{"compound": "Co at the Σ9 (221)[1-10] symmetric tilt grain boundary in fcc Ir", "system": "substituting for Ir 2.4 Å from the boundary plane, one solute atom per 0.89 nm²", "method": "r2SCAN", "remark": "this method missed its lab check", "impurity segregation energy with respect to the substitutional position in bulk Ir (negative = attractive) [eV]": 0.13}